| formula | symmetry | system | functional | result |
|---|---|---|---|---|
| monoclinic Ba2Ir2Al7Cd | P2/m, #10 | - | GGA-PBEsol | minimum optical phonon frequency ω_min at the Γ point (imaginary modes negative) 57.36 cm^-1 |
| tetragonal CrV2ZnN | P4/mmm, #123 | - | SevenNet-0 (machine-learned potential) | minimum optical phonon frequency ω_min at the Γ point (imaginary modes negative) 82.88 cm^-1 |
| tetragonal CaCoSb2 | P4/nmm, #129 | - | MACE-MPA-0 (machine-learned potential) | minimum optical phonon frequency ω_min at the Γ point (imaginary modes negative) -34.20 cm^-1 |
| Y4BiS3 | I4/mmm | - | PET-OMat-S (machine-learned potential) | minimum optical phonon frequency ω_min at the Γ point (imaginary modes negative) 49.27 cm^-1 |
| tetragonal NaGaGeSe4 | I-4, #82 | - | GGA-PBEsol | minimum optical phonon frequency ω_min at the Γ point (imaginary modes negative) 52.20 cm^-1 |
| tetragonal Ti10Mn8FeMo | I4/mmm, #139 | - | MACE-MPA-0 (machine-learned potential) | minimum optical phonon frequency ω_min at the Γ point (imaginary modes negative) 59.05 cm^-1 |
| tetragonal BeIn2SiN4 | I-42m, #121 | - | GGA-PBEsol | minimum optical phonon frequency ω_min at the Γ point (imaginary modes negative) 152.7 cm^-1; mean clamped-ion dielectric constant 6.336; direction-averaged n(0) 2.517 |
| tetragonal Rb3O4F | I4/mmm, #139 | - | SevenNet-0 (machine-learned potential) | minimum optical phonon frequency ω_min at the Γ point (imaginary modes negative) 17.95 cm^-1 |
| Pb5S3SeTe | R3m | - | SevenNet-l3i5 (machine-learned potential) | minimum optical phonon frequency ω_min at the Γ point (imaginary modes negative) 13.76 cm^-1 |
| tetragonal Sr3HfSnO7 | I4mm, #107 | - | MACE-MPA-0+D3(BJ) (machine-learned potential) | minimum optical phonon frequency ω_min at the Γ point (imaginary modes negative) 52.20 cm^-1 |
| rhombohedral Ba2TlNbO6 | R-3, #148 | - | MACE-MPA-0 (machine-learned potential) | minimum optical phonon frequency ω_min at the Γ point (imaginary modes negative) 14.99 cm^-1 |
| monoclinic In2GaP2As | Cm, #8 | - | GGA-PBEsol | minimum optical phonon frequency ω_min at the Γ point (imaginary modes negative) 57.79 cm^-1 |
| monoclinic Zn3HfSe2Br6 | P21/c, #14 | - | PET-OMat-S (machine-learned potential) | minimum optical phonon frequency ω_min at the Γ point (imaginary modes negative) -37.99 cm^-1 |
| tetragonal HfAu2 | I4/mmm, #139 | at 6 GPa | SevenNet-l3i5 (machine-learned potential) | minimum optical phonon frequency ω_min at the Γ point (imaginary modes negative) 92.81 cm^-1 |
| BaLa2SnO6 | R-3 | - | SG4 | minimum optical phonon frequency ω_min at the Γ point (imaginary modes negative) 78.39 cm^-1; mean clamped-ion dielectric constant 4.303; direction-averaged n(0) 2.074; extraordinary minus ordinary refractive index -0.098 |
| C28H20N2O2S2 | P21/c | - | rVV10 | minimum optical phonon frequency ω_min at the Γ point (imaginary modes negative) 29.78 cm^-1 |